| formula | case | expt. | method | remark | theoretical widest gap in the density of states around E_F [eV] | theoretical electronic gap between occupied and empty levels [eV] |
|---|---|---|---|---|---|---|
| rock-salt AgCl | Te-on-Cl substitution (TeCl), 12.5% Te doping | undoped AgCl (rock-salt, Fm-3m): band gap 3.3 eV (indirect) | r²SCAN | doubtful | 0.723 | 0.000 |